Simulation summary

Co at the (10-11)[1-210] symmetric tilt grain boundary in hcp Ru, substituting for Ru, 2.53 solute atoms per nm²; r2SCAN meta-GGA; shortest Co-Ru contact 2.49 angstrom; Q_Bader of solute Co 0.14 e; extra boundary-normal displacement of the grains compared with the clean boundary (positive = expansion) -0.05 angstrom